Computed values

H-Si(111) surface with each top Si atom singly terminated, etch step (*Si)3Si• + SF4(g) → (*Si)3SiF + SF3(g) (the dangling bond taking F from SF4), 1.15 nm² surface cell | transition-state theory on HSE06-D3(BJ)//r²SCAN+rVV10 with a CCSD(T) cluster correction (remark: this method missed its lab check on barriers; semilocal DFT tends to lower or remove radicals' barriers) | base-10 logarithm of the reaction rate in s⁻¹ per unoccupied site, starting from the gaseous reactant at 1 Torr and 25 °C: -5.0 | base-10 logarithm of the reaction rate in s⁻¹ per unoccupied site, starting from the gaseous reactant at 1 Torr and 250 °C: -2.1 | base-10 logarithm of the reaction rate in s⁻¹ per unoccupied site, starting from the gaseous reactant at 1 Torr and 600 °C: -0.4 | log10 of the rate constant in s⁻¹ for passage from the adsorbed state through the TS at 25 °C: 3.4 | log10 of the rate constant in s⁻¹ for passage from the adsorbed state through the TS at 250 °C: 7.5
hydroxylated α-cristobalite SiO2(101) with 4.9 single silanols per nm², etch step (*O)2SiF2 + HCl(g) → (*O)SiClF2 + *OH (HCl breaking the Si-O back bond; once the site has reacted with 1 HF), 1.63 nm² surface cell | transition-state theory on HSE06-D3(BJ)//r²SCAN+rVV10 (remark: r2SCAN+rVV10 missed its lab check on barriers) | log10 of the rate per vacant site in s⁻¹ for barrier crossing from the gas phase, 1 Torr and 25 °C: -17.4 | log10 of the rate per vacant site in s⁻¹ for barrier crossing from the gas phase, 1 Torr and 250 °C: -9.0 | log10 of the rate per vacant site in s⁻¹ for barrier crossing from the gas phase, 1 Torr and 600 °C: -4.5 | lg(k/s⁻¹) at 25 °C, reactant already adsorbed: -15.3 | lg(k/s⁻¹) at 250 °C, reactant already adsorbed: -3.7 | lg(k/s⁻¹) at 600 °C, reactant already adsorbed: 2.5